Calculated properties

[r2SCAN+rVV10] clean NiAl(110), surface Ni atom (bonded to 6 Al and 4 Ni, and to C of the adsorbate; level with the adsorbate-free surface's top heavy atom) beside intact adsorbed MgCp2, coverage 1.08 per nm² (remark: partly dissociated, with a bond stretched by over 18%): shortest bond length Ni-Al = 2.47 Å, longest bond length Ni-Al = 2.53 Å, shortest bond length Ni-Ni = 2.84 Å, longest bond length Ni-Ni = 2.95 Å, bond length Ni-C (to the adsorbate) = 2.13 Å